Computed values

According to r2SCAN, cubic Ti4CN3 (Pm-3m, No. 221) has a nearest neighbours (Ti–C) of 2.13 Å and a nearest neighbours (Ti–N) of 2.13 Å. At the r2SCAN+rVV10 level, monoclinic C16H8Br2N2 (Cc, No. 9) shows an electron density of states mass of 17 m_e, an effective density of conduction states at 300 K of 1.7e+21 per cm³, a distance to the next conduction band of 0.00 eV, a hole mass of 8.3 m_e, a hole density of states mass of 8.2 m_e and an effective density of valence states at 300 K of 5.8e+20 per cm³. According to r2SCAN, orthorhombic Fe3PdPt2 (Imma, No. 74) has an elastic constant (C11) of 264 GPa, an elastic constant (C12) of 161 GPa, an elastic constant (C13) of 181 GPa, an elastic constant (C22) of 298 GPa, an elastic constant (C23) of 164 GPa and an elastic constant (C33) of 266 GPa. According to r2SCAN+rVV10, monoclinic CuAl2(SeO3)4 (P21/c, No. 14) has a net magnetic moment of 0.00 μB/atom. According to r2SCAN, hexagonal TaRhGa (P-6m2, No. 187) has a unscreened plasma energy of free electrons of 5.77 eV, a least unscreened plasma energy over polarisations of 4.81 eV, a lowest plasmon of 14.10 eV, a sunlight absorbed by an opaque piece of 45 %, a daylight through a 10 nm film of 17 % and a width of hyperbolic range of 0.00 eV. At the r2SCAN+rVV10 level, MgCdSe2 (P3m1) shows an electron density of states mass of 0.16 m_e, an effective density of conduction states at 300 K of 1.6e+18 per cm³, a distance to the next conduction band of 1.68 eV, a hole mass of 1.1 m_e, a hole density of states mass of 2.0 m_e and an effective density of valence states at 300 K of 7.2e+19 per cm³. According to r2SCAN, monoclinic Nb2CuAs (P21/m, No. 11) has a mean interband ε2 from 800 to 2500 nm of 41. At the r2SCAN level, orthorhombic YPuS3 (Pnma, No. 62) shows a net magnetic moment of 1.00 μB/atom.